First-principles data

CH3O on Mo(110) with 6.2 preadsorbed Br atoms per nm², 1.12 nm² cell
functional: rev-vdW-DF2
minimum adsorbate–surface O–Mo distance: 2.13 angstrom
intramolecular C–H bond length of the adsorbed species: 1.10 angstrom
intramolecular C–O bond length of the adsorbed species: 1.44 angstrom

aqueous Si(OSiH3)F2-OSiH3 + H2F3⁻ reaction (Si–O cleavage, SiO2 cluster model), 3 further explicit waters, etchant at 1 mol/L, associative path
functional: LC-ωPBE-D3(BJ)/SMD//B3LYP-D4
remark: this method missed its lab check; the change with temperature is unreliable
decadic logarithm of the Eyring–Polanyi rate per bond in s⁻¹ at 80 °C with etchant at 1 mol dm⁻³: 5.2

gaseous TaCl4(NSi2H6), name: tetrachloro(disilylamido)tantalum
functional: ωB97M-V//ωB97X-D3(BJ)
N 2p contribution to the orbital from which the electron is removed in vertical ionisation: 53 %
Cl 3p contribution to the orbital from which the electron is removed in vertical ionisation: 21 %
H 1s contribution to the orbital from which the electron is removed in vertical ionisation: 18 %
root-mean-square (RMS) radius of the orbital from which the electron is removed in vertical ionization: 2.2 angstrom

beta-silicon nitride, silicon vacancy, charge -1, spin 1/2, about C1 symmetry, nucleus: Si with 4 N at 1.73 to 1.74 Å, 3.92 Å from the atom with the most spin
functional: r²SCAN on HSE06 geometries
remark: the isotropic part lacks core polarization
isotropic hyperfine constant a(²⁹Si): 3.38 MHz
anisotropic HF interaction constant b for ²⁹Si (defined by A∥ = a + 2b): -0.52 MHz

amorphous indium gallium zinc oxide with an atomic ratio of In:Ga:Zn = 5:1:6, Zn atom (bonded to 4 O; 2.78 Å from the defect) at an O vacancy holding one H (charge -1; as H on metal; the missing O was bonded to 2 In and 2 Zn; nearest metals In at 1.6 Å, In at 1.9 Å, In at 2.5 Å, Zn at 2.5 Å and Zn at 2.8 Å)
functional: LAK on r²SCAN geometries
remark: such values missed their lab check; a learned potential made the glass; it may ionize in a larger cell; metals trap two of the electrons, and in HSE06 such forms are almost never as stable as charge +1; includes a lasting rearrangement of the glass
⁶⁷Zn C_Q: 29.8 MHz

(2×1)-reconstructed Si0.5Ge0.5(100) with each dimer atom capped by one Cl, reaction BCl3 → BCl2* + Cl* (with further changes of bonds, opening one of the surface's Si-Ge bonds), 1.22 nm² cell, gas at 10 Pa
functional: transition-state theory on HSE06-D3(BJ)//r²SCAN+rVV10
remark: r2SCAN+rVV10 missed its lab check on sticking probabilities; one random arrangement of the alloy; other bonds change too
log10 of the reverse rate constant in s⁻¹ at 250 °C: 6.4

gas-phase reaction SiHMe(OEt)2 + NH3 → SiMe(NH2)(OEt)2 + H2
functional: CCSD(T)//PBE0-D3(BJ)
ΔH_rxn at 298 K: -62.7 kJ/mol

amorphous indium gallium zinc oxide with an atomic ratio of In:Ga:Zn = 2:1:1, O atom (neighbours Ga at 1.86 Å (which has 3 O), Zn at 2.02 Å (4 O), In at 2.20 Å (6 O), Zn at 2.37 Å (6 O); 3.02 Å from the defect) at an O vacancy (charge +1; the missing O was bonded to 1 Ga and 2 Zn; nearest metals Ga at 1.8 Å, Zn at 2.0 Å, Zn at 2.8 Å, Zn at 3.0 Å and Zn at 3.3 Å)
functional: LAK on r²SCAN geometries
remark: a learned potential made the glass; this form is never the stable one in HSE06
atomic s spin population ρs in the PAW sphere: 0.005 electrons
p contribution to the atom's net spin in its projector augmented-wave (PAW) sphere: 0.061 electrons

Fe on Mo's site in free-standing monolayer 2H-MoTe2
functional: hybrid DFT (HSE06)
remark: a hybrid suits the metal reservoir poorly; a lower bound, as the guest's own compounds aren't counted; not checked against measurements
formation energy at q = 0 under molybdenum-rich conditions with body-centered cubic iron as the Fe source: 2.19 eV
formation energy at q = 0 under tellurium-rich conditions with body-centered cubic iron as the Fe source: 1.19 eV

aqueous cleavage of the Sn-O bond of Sn(OH)3-OGa(OH)2(H2O) (a cluster model of an oxide of In, Ga, Zn or Sn, such as IGZO or ITO) by H2O2 (keeping its O-O bond), 3 further explicit waters, etchant at 1 mol/L, a path on which the metal first binds the new group
functional: ωB97M-V/C-PCM//B3LYP-D4
remark: this method missed its lab check; includes the metal's uptake of water; the metal may hold too few waters; forms with a further bridge, which can be much lower, were left out
free energy of intermediate 3 with respect to the isolated reactants at 25 °C (bond not yet cleaved, metal bearing a new group other than water): -23.0 kJ/mol
fourth transition-state free energy with respect to infinitely separated reactants (tin–oxygen bond cleavage, 25 °C): -22.8 kJ/mol
relative free energy of the product complex (PC) at 25 °C, with the sum of the isolated reactants set to zero: -16.8 kJ/mol

a-GaZnO (Ga:Zn = 1:2), O atom (bonded to 1 Ga and 3 Zn; 3.40 Å from the defect) at interstitial H (charge -1; as a hydroxyl; nearest metals Zn at 2.3 Å, Zn at 2.4 Å, Ga at 2.6 Å, Ga at 2.6 Å and Ga at 2.9 Å)
functional: HSE06 on r²SCAN geometries
remark: such values missed their lab check; a learned potential made the glass; metals trap two of the electrons, and in HSE06 such forms are almost never as stable as charge +1
oxygen-17 quadrupolar coupling C_Q: 2.10 MHz

aluminum nitride, yttrium substitutional on aluminum paired with an aluminum vacancy, in its lowest form at each charge
functional: hybrid DFT (HSE06)
remark: not checked against measurements
trace of the relaxation volume tensor for q = -1, EF at the VBM: 14.6 Å^3
relaxation volume for q = -1, EF at the CBM: 7.6 Å^3
∂E^f/∂ε_biax, (001) plane, tensile ε > 0, q = -1, EF = VBM: -574 meV/%
dE_f/dε for uniaxial stress ∥ [100] (ε > 0 in tension, q = -1, EF = E_VBM, min. over orientations): -213 meV/%
max ∂E_form/∂ε for [100] uniaxial stress, tension positive, maximum taken over orientations, charge state q = -1, εF = VBM: -185 meV/%

am-SiO2 with a surface OH concentration of 4.1 per nm², Cl atom (in AlCl; bonded to Al) of the adsorbed product of the step O-H* + O-AlMeCl* → (O)2AlCl* + CH4 (earlier: AlMe2Cl monomer binds at O-H and loses Me as CH4), coverage 0.69 per nm²
functional: HSE06 ΔSCF on r²SCAN+rVV10 geometries
remark: not checked against measurements; one small patch, and a learned potential made the glass; the surface is metastable, as it has a lower form; the product may have lower forms
core-level Cl 2p3/2 binding-energy shift (relative to Cl bonded to Al in gaseous AlMe2Cl): -0.40 eV

*WH2 → *WH + *H over W(110)
functional: harmonic transition-state theory on rev-vdW-DF2
remark: this method missed its lab check on barriers
log10 kf(200 °C) in s⁻¹: 7.8
log10 kf(300 °C) in s⁻¹: 8.7
log10 kf(400 °C) in s⁻¹: 9.4
log10 of the reverse reaction rate per site in s⁻¹ at unit coverages and 300 °C: 10.4

alpha-calcium fluoride, ruthenium substitutional on calcium
functional: DD-RSH-CAM
remark: this charge state isn't settled
shortest Ru–F separation, defect charge -2: 2.13 angstrom
distance of the Ru atom from the lattice site, charge -2: 1.32 angstrom
shortest Ru–F separation, defect charge -3: 2.16 angstrom
distance of the Ru atom from the lattice site, charge -3: 1.07 angstrom
shortest Ru–F separation, defect charge -4: 2.18 angstrom
distance of the Ru atom from the lattice site, charge -4: 1.26 angstrom

an isolated pair of neutral Ni and Ge atoms, lowest electronic state found, classical scattering by the repulsive part of the potential, Ge striking Ni at rest, by laboratory energy
functional: scalar-relativistic r²SCAN
remark: not checked against measurements
nuclear stopping cross-section Sn(E) at E = 224 eV: 391 eV Å²
nuclear stopping cross-section Sn(E) at E = 671 eV: 753 eV Å²
nuclear stopping cross-section Sn(E) at E = 2237 eV: 1350 eV Å²
nuclear stopping cross-section Sn(E) at E = 6712 eV: 2040 eV Å²